DFT results

We ran transition-state theory on HSE06-D3(BJ)//r2SCAN+rVV10 on the reaction SiMe3(NEt2) → SiMe3* + NEt2* (SiMe3(NEt2) = (diethylamino)trimethylsilane) on a-Al2O3 with an OH site density of 7.2 sites/nm² (1.11 nm² periodic slab, gas held at 10 Pa) (remark: r2SCAN+rVV10 missed its lab check on sticking probabilities; one patch of a glass that a learned potential made; the product can fall back, so it assumes a further step that takes 1 s; the slab has a lower form; with estimated vibrations) and found that its log10 of the net turnover frequency in s⁻¹ at 150 °C, neglecting competing reactions is -10.1, its log10 of the net turnover frequency in s⁻¹ at 250 °C, neglecting competing reactions is -8.9, its log10 of the net turnover frequency in s⁻¹ at 350 °C, neglecting competing reactions is -9.4 and its log10 of the net turnover frequency in s⁻¹ at 450 °C, neglecting competing reactions is -10.4.

We ran scalar-relativistic r2SCAN on an isolated Li⁰–Rh⁰ atom pair (lowest-energy electronic state found) and found that its highest occupied molecular orbital energy at a separation of 0.1 Å is -5.38 eV, its highest occupied molecular orbital energy at a separation of 0.125 Å is -5.41 eV, its highest occupied molecular orbital energy at a separation of 0.15 Å is -5.44 eV, its highest occupied molecular orbital energy at a separation of 0.2 Å is -5.49 eV, its highest occupied molecular orbital energy at a separation of 0.25 Å is -5.49 eV and its highest occupied molecular orbital energy at a separation of 0.3 Å is -5.48 eV.

We ran DFT-r2SCAN on an O atom (bonded to 2 In and 1 Zn; 2.53 Å from the defect) at an O vacancy holding two H (charge 0; as two H on metals; the missing O was bonded to 2 In, 1 Ga and 1 Zn; nearest metals Zn at 2.0 Å, Ga at 2.4 Å, In at 2.5 Å, In at 2.5 Å and Ga at 3.3 Å) in low-density amorphous InGaZnO4 (4.75 g/cm³) (remark: such values missed their lab check; a learned potential made the glass) and found that its C_Q (e²qQ/h) of ¹⁷O is 5.51 MHz and its η (EFG) is 0.65.

We ran r2SCAN+rVV10 on the ligand transfer Cl* + Al(CH3)3 → CH3* + AlCl(CH3)2, which hands CH3 to a top Zn atom (originally bonded to 4 Cl) on delta-ZnCl2 (100) (1.82 nm² surface cell) and found that its ZPVE correction to the activation barrier from the adsorbed state is 0.05 eV, its ZPE correction to the transition-state energy (vs. separated reactants) is 0.09 eV, its ZPE contribution to the adsorption energy of the unreacted adsorbed state is 0.04 eV and its ZPE(separated products) − ZPE(separated reactants) is 0.02 eV.

When CH3C(CH)CC(CH2)CH3_ads on ruthenium (10-11) is calculated with rev-vdW-DF2 (remark: this method missed its lab check), the ΔE_f [CH4(g)/H2(g) reference] is 4.13 eV.

When the displacement of 2 H2O from [Ba(H2O)9]²⁺(aq) by C2H3O2⁻(aq) to form [Ba(C2H3O2)(H2O)7]⁺(aq) (ligand, in any protonation state: acetate) is calculated with ωB97M-V/SMD//B3LYP-D4 with no outer waters (remark: this method missed its lab check; the method's mean absolute error on like measurements is 8.1 log units), the log stability constant (log₁₀ K) at 25 °C is 3.3 and the standard Gibbs free energy of reaction at 25 °C is -18.8 kJ/mol.

When acetic acid adsorbed on β-Si3N4(0001) with 6.0 OH and 6.0 NH per nm² (molecularly adsorbed at 0.67 per nm²) is calculated with RPA+rSE@PBEsol//r2SCAN+rVV10 (remark: not checked against measurements; the surface is metastable, as it has a lower form), the E_ads (negative for stable adsorption) is -0.77 eV.

When the gas-phase protolysis MoH2Cp2 + N2H4 → MoH(NH2NH)Cp2 + H2 is calculated with transition-state theory with Eckart tunneling on ωB97M-V//ωB97X-D3(BJ) (remark: this method missed its lab check on rates; one step's saddle wasn't found in DFT), the log₁₀ of the second-order rate constant (cm³ molecule⁻¹ s⁻¹) in the infinite-pressure limit at 100 °C is -51.1, the log₁₀ of the second-order rate constant (cm³ molecule⁻¹ s⁻¹) in the infinite-pressure limit at 200 °C is -43.4, the log₁₀ of the second-order rate constant (cm³ molecule⁻¹ s⁻¹) in the infinite-pressure limit at 300 °C is -38.3 and the log₁₀ of the second-order rate constant (cm³ molecule⁻¹ s⁻¹) in the infinite-pressure limit at 400 °C is -34.7.